{"formula": "K2Ag2SiGeO6", "sg": "C2", "xc": "SevenNet-l3i5 (machine-learned potential)", "highest Γ-point phonon frequency of the simulation cell [1/cm]": 959.3}
{"formula": "Ca6As2ICl2Br3", "sg": "Pmm2", "xc": "SevenNet-l3i5 (machine-learned potential)", "highest Γ-point phonon frequency of the simulation cell [1/cm]": 210.7, "energy relative to the composition-weighted average of Ca6As2Cl3Br3 and Ca6As2I3Br3 in their P-4m2 forms [meV per atom]": 4.958}
{"formula": "CaMgF4", "sg": "P4/mmm", "xc": "PBEsol", "highest Γ-point phonon frequency of the simulation cell [1/cm]": 443.9}
{"formula": "MoWO6", "sg": "P4mm", "xc": "PBE", "highest Γ-point phonon frequency of the simulation cell [1/cm]": 985.2}
{"formula": "SiSn", "sg": "F-43m", "xc": "BLYP", "highest Γ-point phonon frequency of the simulation cell [1/cm]": 314.7}
{"formula": "CsMgBr3", "sg": "P63/mmc", "xc": "PET-MAD-S 1.6+D3(BJ) (machine-learned potential)", "highest Γ-point phonon frequency of the simulation cell [1/cm]": 337.4}
{"formula": "B3 AlP", "xc": "MACE-MPA-0 (machine-learned potential)", "highest Γ-point phonon frequency of the simulation cell [1/cm]": 416.8}
{"formula": "Ca4Cl5F3", "sg": "P-43m", "xc": "PBEsol", "highest Γ-point phonon frequency of the simulation cell [1/cm]": 286.0}
{"formula": "SiGeO4", "sg": "P63", "xc": "PBEsol", "highest Γ-point phonon frequency of the simulation cell [1/cm]": 1165}
{"formula": "InAlSe2", "case": "atomically thin sheet", "xc": "PBE", "highest Γ-point phonon frequency of the simulation cell [1/cm]": 415.1}
{"formula": "Hf8Zr4Al3Ga", "sg": "Fmm2", "xc": "PET-OMat-S (machine-learned potential)", "highest Γ-point phonon frequency of the simulation cell [1/cm]": 241.8, "energy relative to the composition-weighted average of Hf2ZrAl and Hf2ZrGa in their Pmm2 forms [meV per atom]": 1.347}
{"formula": "Sn3PbSe4", "sg": "Pm-3m", "xc": "r²SCAN", "highest Γ-point phonon frequency of the simulation cell [1/cm]": 97.58, "energy relative to the composition-weighted average of PbSe and SnSe in their Fm-3m forms [meV per atom]": 6.205}
{"formula": "YSc3In2P2N4", "sg": "C2/m", "xc": "MACE-MPA-0 (machine-learned potential)", "highest Γ-point phonon frequency of the simulation cell [1/cm]": 519.0}
{"formula": "YSiGeTaO8", "sg": "I-4", "xc": "PBEsol", "remark": "doubtful", "highest Γ-point phonon frequency of the simulation cell [1/cm]": 829.4}
{"formula": "BaTaO3", "sg": "Pm-3m", "xc": "MACE-MPA-0 (machine-learned potential)", "highest Γ-point phonon frequency of the simulation cell [1/cm]": 629.2}
{"formula": "SrPSe3", "case": "atomically thin sheet", "xc": "PBEsol", "highest Γ-point phonon frequency of the simulation cell [1/cm]": 479.1}
{"formula": "Cd4Te3Se", "sg": "P-43m", "xc": "r²SCAN", "highest Γ-point phonon frequency of the simulation cell [1/cm]": 161.3, "energy relative to the composition-weighted average of CdTe and CdSe in their F-43m forms [meV per atom]": 10.87}
{"formula": "Li4Br3Cl", "sg": "Pm-3m", "xc": "r²SCAN", "highest Γ-point phonon frequency of the simulation cell [1/cm]": 223.7, "energy relative to the composition-weighted average of LiCl and LiBr in their Fm-3m forms [meV per atom]": 11.18}
{"formula": "Ba3TaNbO8", "sg": "R3m", "xc": "SevenNet-l3i5+D3(BJ) (machine-learned potential)", "highest Γ-point phonon frequency of the simulation cell [1/cm]": 855.8, "energy relative to the composition-weighted average of Ba3Nb2O8 and Ba3Ta2O8 in their R-3m forms [meV per atom]": -0.284}
{"formula": "TaTe4", "sg": "P4/mcc", "xc": "SevenNet-0 (machine-learned potential)", "highest Γ-point phonon frequency of the simulation cell [1/cm]": 122.5}
{"formula": "antifluorite Li2S", "xc": "PBEsol", "highest Γ-point phonon frequency of the simulation cell [1/cm]": 507.0}
{"formula": "Cd4TeSe3", "sg": "P-43m", "xc": "LDA", "highest Γ-point phonon frequency of the simulation cell [1/cm]": 185.9, "energy relative to the composition-weighted average of CdSe and CdTe in their F-43m forms [meV per atom]": 11.07}
{"formula": "ZrTiO4", "sg": "P21/m", "xc": "PBEsol", "highest Γ-point phonon frequency of the simulation cell [1/cm]": 720.5}
{"formula": "MoO3", "sg": "Ama2", "xc": "PBE+D3(BJ)", "highest Γ-point phonon frequency of the simulation cell [1/cm]": 965.4}
{"formula": "Li2TaNbO6", "sg": "Fm-3m", "xc": "PBEsol", "highest Γ-point phonon frequency of the simulation cell [1/cm]": 977.2}
{"formula": "Sr4Hf3ZrO12", "sg": "P4/m", "xc": "SevenNet-0 (machine-learned potential)", "highest Γ-point phonon frequency of the simulation cell [1/cm]": 790.1, "energy relative to the composition-weighted average of SrHfO3 and SrZrO3 in their I4/mcm forms [meV per atom]": -0.127}
{"formula": "AlSe", "sg": "C2/m", "xc": "r2SCAN+D3(BJ)", "highest Γ-point phonon frequency of the simulation cell [1/cm]": 471.5}
{"formula": "Si7Ge", "sg": "P-43m", "xc": "GFN1-xTB (tight binding)", "highest Γ-point phonon frequency of the simulation cell [1/cm]": 438.3, "ΔH_mix from the Fd-3m end members Si and Ge [meV per atom]": -53.64}
{"formula": "CsRbLiInCl6", "sg": "R3m", "xc": "SevenNet-0 (machine-learned potential)", "highest Γ-point phonon frequency of the simulation cell [1/cm]": 289.5, "energy relative to the composition-weighted average of Cs2LiInCl6 and Rb2LiInCl6 in their R-3m forms [meV per atom]": 1.183}
{"formula": "SnGe3Se4", "sg": "Pm-3m", "xc": "LDA", "highest Γ-point phonon frequency of the simulation cell [1/cm]": 148.3}
{"formula": "SbAsS3", "sg": "Pmn21", "xc": "PET-MAD-S 1.6+D3(BJ) (machine-learned potential)", "highest Γ-point phonon frequency of the simulation cell [1/cm]": 367.7}
{"formula": "WSeS", "case": "atomically thin sheet", "xc": "PET-OMat-S (machine-learned potential)", "highest Γ-point phonon frequency of the simulation cell [1/cm]": 400.6}